With HSE06 hybrid DFT, we obtain for ScGaAlN3 [Imm2] (+1.5% uniaxial strain along [010]) a calculated minimum vertical band gap of 3.389 eV.